Computed values

Crystal; Space group; Functional; Width of the photon-energy range with hyperbolic dispersion [eV]; Interband ε_2 averaged over 800–2500 nm
TmAu3; Pmmn, No. 59; r2SCAN meta-GGA; 0.00; 41
ScZr2Mn; I4/mmm; r2SCAN meta-GGA; 0.00; 41
Mg2IrCu; P4/mmm; r2SCAN meta-GGA; 0.00; 36
Y2Cu3Zn5; P-4m2, No. 115; r2SCAN meta-GGA; 0.00; 44
ScGa2; I4_1/amd, No. 141; r2SCAN meta-GGA; 0.00; 49
Ru4Al3P; Pmmm, No. 47; r2SCAN meta-GGA; 0.00; 10
ScGe3; Cmcm, No. 63; r2SCAN meta-GGA; 0.00; 43
Pd4Zn2GaSn; P4/mmm; r2SCAN meta-GGA; 0.00; 9.6
MgMnRu2; P4/mmm, No. 123; r2SCAN meta-GGA; 0.00; 42
HfPdAu; I4mm, No. 107; r2SCAN meta-GGA; 0.00; 8.5
HoAuAl; Pnma, No. 62; r2SCAN meta-GGA; 0.00; 33
Ba2RhPd3Bi4; P-4m2, No. 115; r²SCAN+rVV10; 0.00; 28
Co2Pd6Cu; P-6m2; r2SCAN meta-GGA; 0.00; 50
LaCu3Si; Cmcm, No. 63; r2SCAN meta-GGA; 0.00; 41
Mg2Ir2In; Immm; r2SCAN meta-GGA; 0.00; 22
TiAu4In; Pmmm, No. 47; r2SCAN meta-GGA; 0.00; 45
LaMgPd2Ga; I-4m2, No. 119; r2SCAN meta-GGA; 0.00; 45
Y4ScIr5; P4/mmm, No. 123; r2SCAN meta-GGA; 0.00; 47
La2RuInC; P4/mmm; r2SCAN meta-GGA; 0.00; 31
SrPd4Au2; I4/mmm; r2SCAN meta-GGA; 0.00; 32
Sr5MgZn4; P4/mmm, No. 123; r2SCAN meta-GGA; 0.00; 26
InTiS2; P3m1; r²SCAN+rVV10; 0.00; 21
ZrTa5Nb4; P4/mmm; r2SCAN meta-GGA; 0.00; 34
Mg4Pd3In8; P-4m2; r2SCAN meta-GGA; 0.00; 67